DFT-r2SCAN predicts that tetragonal ZnSc2N (No. 129) has a largest local moment of 0.31 μB, a saturation magnetic polarisation Js of 0.21 T and an absolute value of the spin polarization at EF of 45 %.
DFT-r2SCAN gives CeCoSb2 (P4/nmm) (remark: the magnetic order is undecided) a largest local moment of 1.38 μB, a saturation magnetic polarisation Js of 0.05 T and an absolute value of the spin polarization at EF of 65 %.
DFT-HSE06 gives trigonal NiGeTeO6 (No. 149) a largest local moment of 1.77 μB, a saturation magnetic polarisation Js of 0.00 T and an energy by which FM order is favored over the best competing order of -5 meV per magnetic atom.
DFT-r2SCAN predicts that orthorhombic CoZr3 (No. 63) has a largest local moment of 0.86 μB, a saturation magnetic polarisation Js of 0.00 T, an absolute value of the spin polarization at EF of 0.00 % and an energy by which FM order is favored over the best competing order of -14 meV per magnetic atom.